r2SCAN predicts that Ca2ZnIn (Fm-3m) has a calculated band gap of 0.00 eV. r2SCAN predicts that TiW (I4/mmm) has a states at Fermi level with spin-orbit coupling of 1.26 per eV per atom and a cohesive energy with spin-orbit coupling of 6.10 eV/atom. r2SCAN gives Nb4FeC2 (Cmcm) a site moments (Fe) of 2.07 μB. r2SCAN+rVV10 gives TlCuTiTe3 (P21/m) a bulk modulus of 36 GPa. r2SCAN gives Ca4GaSn3 (Pmm2) a volume of 29.4 Å³ per atom. r2SCAN predicts that Pt2CoGa (I4/mmm) has an interband ε2 (0.5 eV) of 15, an interband ε2 (0.75 eV) of 20, an interband ε2 (1 eV) of 22, an interband ε2 (1.25 eV) of 21, an interband ε2 (1.5 eV) of 23 and an interband ε2 (2 eV) of 22. r2SCAN+rVV10 predicts that CsNa2Cd2Cl7 (I4/mmm) has an energy above hull of 18 meV/atom, a cohesive energy of 3.07 eV/atom and a density of 3.53 g/cm³. r2SCAN predicts that Cu2ZrGa (Fm-3m) has an interband ε2 (3 eV) of 13 and an interband ε2 (5 eV) of 14. r2SCAN+rVV10 shifted to the HSE06 gap predicts that C9H14Br2O2 (P-1) has a refractive index at long wavelengths of 1.66, an electronic permittivity of 2.77, a refractive index at 589 nm of 1.68, a birefringence at long wavelengths of 0.076, a birefringence at 589 nm of 0.081 and a Abbe number of 54. r2SCAN gives Nb3MoRu (Cmcm) a quadrupole coupling size (Ru) of 16.9 MHz and a highest NQR line (Ru) of 4.58 MHz. r2SCAN predicts that MnAu8In2 (Immm) has a field gradient Vzz (Mn) of 1.23 ×10²¹ V/m², a field gradient's asymmetry (Mn) of 0.85, a quadrupole coupling size (Mn) of 9.81 MHz, a highest NQR line (Mn) of 2.66 MHz, a field gradient Vzz (In) of -6.31 ×10²¹ V/m² and a field gradient's asymmetry (In) of 0.12. r2SCAN gives Ni5Cu2Al (I4/mmm) a formation energy of -0.18 eV per atom. r2SCAN+rVV10 gives KHgSbSe3 (P21/m) a field gradient Vzz (K) of 0.46 ×10²¹ V/m², a field gradient's asymmetry (K) of 0.02, a quadrupole coupling size (K) of 0.670 MHz, a highest NQR line (K) of 0.335 MHz, a field gradient Vzz (Sb) of -16.8 ×10²¹ V/m² and a field gradient's asymmetry (Sb) of 0.01. r2SCAN+U gives PbInCrF6 (P-31c) a mean Bader charge (Pb) of 1.64 e, a mean Bader charge (In) of 0.98 e, a mean Bader charge (Cr) of 2.05 e and a mean Bader charge (F) of -0.78 e. r2SCAN predicts that La6RuAu5 (Immm) has an interband ε2 (0.5 eV) of 80, an interband ε2 (0.75 eV) of 34, an interband ε2 (1 eV) of 21, an interband ε2 (1.25 eV) of 15, an interband ε2 (1.5 eV) of 16 and an interband ε2 (2 eV) of 22. r2SCAN+rVV10 gives In3AlCl6 (Cmc21) a mean Bader basin volume (In) of 31.8 Å³, a mean Bader basin volume (Al) of 4.5 Å³ and a mean Bader basin volume (Cl) of 34.3 Å³. r2SCAN predicts that CeScSi (I4/mmm) has an interband ε2 (0.5 eV) of 23, an interband ε2 (0.75 eV) of 18, an interband ε2 (1 eV) of 21, an interband ε2 (1.25 eV) of 21, an interband ε2 (1.5 eV) of 20 and an interband ε2 (2 eV) of 17. r2SCAN gives CaHfRu6B4 (Pmmm) a wavelength (dip in reflectance) of 510 nm and a reflectance (dip in reflectance) of 41 %. r2SCAN gives PtCu3Au2 (Cmmm) a reflectance (450 nm) of 55 %, a reflectance (550 nm) of 63 %, a reflectance (633 nm) of 68 % and a reflectance (650 nm) of 69 %. r2SCAN predicts that Ca2Co3Ir2B4 (Fmmm) has a shear modulus of 112 GPa, a Young's modulus of 276 GPa, a Poisson ratio of 0.23, a density of 8.51 g/cm³, a hydrostatic bulk modulus of 169 GPa and a universal anisotropy index of 0.16. r2SCAN predicts that Ag2ZnIn (P4/mmm) has a shear modulus of 18.3 GPa, a Young's modulus of 51.1 GPa, a Poisson ratio of 0.40, a density of 9.22 g/cm³, a hydrostatic bulk modulus of 81.3 GPa and a universal anisotropy index of 4.9. r2SCAN gives Zr4Ti2Ga3C3 (C2/c) a mean Bader basin volume (Zr) of 13.9 Å³, a mean Bader basin volume (Ti) of 9.8 Å³, a mean Bader basin volume (Ga) of 23.6 Å³ and a mean Bader basin volume (C) of 14.2 Å³. r2SCAN gives Ti (titanium) (P63/mmc) a unscreened plasma energy of free electrons of 3.91 eV, a least unscreened plasma energy over polarisations of 3.84 eV, a lowest plasmon of 6.56 eV, a plasmonic quality −ε1/ε2 at 633 nm of 0.00, a sunlight absorbed by an opaque piece of 40 % and a daylight through a 10 nm film of 21 %. r2SCAN+U predicts that NaTlPuF6 (P-31c) has an other spins edge below the valence band top of 0.62 eV and an other spins edge above the conduction band bottom of 0.99 eV. r2SCAN predicts that AgSbTeO6 (P-31c) has an electron mass (in the ab plane) of 0.31 m_e and an electron mass (along c) of 0.46 m_e. r2SCAN+U gives Li2FeScO4 (Imma) a volume of 9.7 Å³ per atom. r2SCAN predicts that MgAu5Zn (P4/mmm) has a nearest neighbours (Au–Zn) of 2.63 Å and a nearest neighbours (Mg–Au) of 2.90 Å. r2SCAN predicts that Pd3Pt4Ge (I4/mmm) has an interband ε2 (0.5 eV) of 118, an interband ε2 (0.75 eV) of 93, an interband ε2 (1 eV) of 80, an interband ε2 (1.25 eV) of 58, an interband ε2 (1.5 eV) of 45 and an interband ε2 (2 eV) of 23. r2SCAN shifted to the HSE06 gap gives marcasite iron ditelluride (Pnnm) a refractive index at 589 nm (along a) of 5.01, a refractive index at 589 nm (along b) of 5.42 and a refractive index at 589 nm (along c) of 4.75. r2SCAN gives the 121Sb Mössbauer effect in Sc4GaCSb (Cmcm) an isomer shift against InSb (Sb) of 1.74 mm/s, a quadrupole coupling (Sb) of 3.26 mm/s, a field gradient Vzz (Sb) of -7.43 ×10²¹ V/m² and a field gradient's asymmetry (Sb) of 0.14. r2SCAN predicts that Li3Ce2US6 (C2/m) has an electron density of states mass of 1.4 m_e, an effective density of conduction states at 300 K of 4.4e+19 per cm³, a distance to the next conduction band of its spin of 0.21 eV, a hole mass of 7.3 m_e, a hole density of states mass of 12 m_e and an effective density of valence states at 300 K of 1.1e+21 per cm³. r2SCAN predicts that Cu4Au3Zn4 (Immm) has a colour CIELAB (L*) of 85, a colour CIELAB (a*) of 0.00, a colour CIELAB (b*) of 8 and a colour CIELAB (C*) of 8.